According to r²SCAN+U, the calcium cobalt iron oxide Ca3CoFeO6 (R-3c, #167) has an atomic volume of 11.2 Å^3/atom.